Simulation summary

* MgZnO2 (Pmc21) with Ta on 6.25% of the Mg sites (1.3×10²¹ cm⁻³), ordered alloy, periodic array of neutral dopants, at the undoped r2SCAN lattice, site symmetry 1, no spin-orbit coupling: LAK on r²SCAN geometries (remark: not checked against measurements; another form is close in energy, and other methods may prefer it; one dopant per cell can't show mixed charge states) number of delocalised electrons contributed per dopant 1